Simulation summary

Crystal, System, Method, ¹⁷O principal hyperfine coupling constant (smallest in magnitude) [MHz], ¹⁷O HFC principal value Aii (second largest in magnitude) [MHz], Largest-magnitude principal value of the ¹⁷O hyperfine tensor [MHz], A_iso^core(¹⁷O) [MHz]
monoclinic HfO₂, "Cuᵢ-La_Hf pair, charge +1, spin 1/2, about C1 symmetry, nucleus: O with 1 Cu at 1.91 Å, 2 Hf at 2.06 to 2.17 Å and 1 La at 2.34 Å, 1.91 Å from the atom with the most spin", HSE06, -23.6, -23.8, -70.7, 12.4